formula & space group & system & method & remark & ballistic conductance ratio G/G_clean (same crystallographic direction) \\
\hline
iridium & Fm-3m, No. 225 & freestanding 1.11-nm-thick (111)-oriented thin film, 5 atomic planes, ordered array of 7.8 O adatoms per nm² on the upper surface, at 300 K, current flow in the [1-21] direction & r2SCAN & not checked against measurements; for the clean film: its moments are unsure & 0.877 \\
molybdenum phosphide & P-6m2, No. 187 & freestanding 0.8-nm-thick (0001)-oriented thin film, conduction along [11-20] at 300 K, ordered array of 5.5 oxygen adatoms per nm² on the upper face of 5 atomic layers ending in molybdenum on both sides & r2SCAN & not checked against measurements; for the clean film: magnetic here, unlike the bulk, perhaps spuriously; for the clean film: functionals differ widely on its moments & 0.824 \\
rhodium & Fm-3m, No. 225 & freestanding 1.76-nm-thick (111)-oriented thin film, 8 atomic planes, ordered array of 8 O adatoms per nm² on the upper surface, at 300 K, current flow in the [10-1] direction & r2SCAN & not checked against measurements; magnetic here, unlike the bulk, perhaps spuriously; functionals differ widely on its moments; for the clean film: the relaxation wasn't fully converged; for the clean film: its moments are unsure & 0.835 \\
molybdenum & Im-3m, No. 229 & freestanding 1.1-nm-thick (100)-oriented thin film, 7 atomic planes, ordered array of 10.1 Cl adatoms per nm² on the upper surface, at 300 K, current flow in the [001] direction & PBEsol on rescaled r2SCAN geometries & not checked against measurements; the adsorbed atoms are so close that they probably repel and overlap; for the clean film: functionals differ widely on its moments & 0.810 \\
tantalum nitride & P-6m2, No. 187 & freestanding 0.72-nm-thick (0001)-oriented thin film, conduction along [1-100] at 300 K, ordered array of 6.7 oxygen adatoms per nm² on the upper face of 5 atomic layers ending in tantalum on both sides & r2SCAN & not checked against measurements; a slightly lower magnetic state may exist; for the clean film: magnetic here, unlike the bulk, perhaps spuriously; for the clean film: functionals differ widely on its moments; for the clean film: not relaxed again in its lowest spin state; for the clean film: another spin state competes & 1.24 \\
molybdenum disilicide & I4/mmm, No. 139 & freestanding 0.78-nm-thick (001)-oriented thin film, 6-atomic-layer slab, both surfaces Si-terminated, unrelaxed spacing of 1.29 Å to the subsurface Mo layer, ordered O adlayer (9.7 atoms/nm²) on the top surface, T = 300 K, transport along [110] & r2SCAN & not checked against measurements; partly reconstructed from the ideal cut; for the clean film: very sensitive to the Fermi level & 0.849 \\
nickel monosilicide & Pnma, No. 62 & freestanding 0.84-nm-thick (001)-oriented thin film, 12-atomic-layer slab, both surfaces Si-terminated, unrelaxed spacing of 0.59 Å to the subsurface Ni layer, ordered Cl adlayer (5.9 atoms/nm²) on the top surface, T = 300 K, transport along [010] & r2SCAN & not checked against measurements; for the clean film: a slightly lower magnetic state may exist & 0.810 \\